Formula; Space group; Method; Remark; Result
vacancy-ordered double perovskite Cs₂ZrBr₆; Fm3̄m; DFT (LDA); doubtful; direction-averaged hole mass m_h (harmonic mean) 1.324 m0
AgAlGeSe3S; P1; MACE-MPA-0 (machine-learned potential); -; "VRH shear modulus G 15.03 GPa; polycrystalline Young's modulus (Hill) 38.80 GPa; maximum zone-centre phonon frequency ω_max of the modelled cell 382.5 cm⁻¹; energy relative to the composition-weighted average of AgAlGeSe₄ and AgAlGeS₄ in their I4̄ forms 5.602 meV atom⁻¹; Poisson's ratio (Voigt–Reuss–Hill average) 0.291; polycrystalline longitudinal sound velocity 3.381 km/s"
lead iridium rhodium nitride (Pb₂IrRhN₂); Pmmm; r2SCAN+SOC; -; mean atomic volume 18.8 Å³ per atom
ordered Sc₀.₂₅Ga₀.₅Al₀.₂₅N; P2/m; DFT-PBEsol; without LO-TO splitting; maximum zone-center phonon frequency (no LO-TO splitting) 700 cm⁻¹